BiAsO4 (bismuth arsenate) [I41/a], (001) face, film 8.9 angstroms in thickness
functional: HSE06@PBE
CBM depth below vacuum: 4.41 eV